DFT results

CaIn6Sn (Fm-3m) by r²SCAN, from the optical spectrum => plasma frequency of the Drude term 6.68 eV
BaPtAl2 (Cmcm) by r²SCAN, from the optical spectrum => plasma frequency of the Drude term 3.72 eV